## amorphous InGaZnO₄ with a low mass density of 5.53 g cm⁻³, In atom (bonded to 5 O; 3.07 Å from the defect) at an O vacancy holding one H (charge -1; as H on metal; the missing O was bonded to 3 In and 1 Ga; nearest metals Ga at 2.0 Å, In at 2.2 Å, In at 2.3 Å, In at 2.7 Å and In at 3.0 Å)
HSE06 on r2SCAN geometries results
remark: such values missed their lab check, which had only other elements; a learned potential made the glass; metals trap two of the electrons, and in HSE06 such forms are almost never as stable as charge +1
¹¹⁵In NMR quadrupolar coupling parameter C_Q: -311 MHz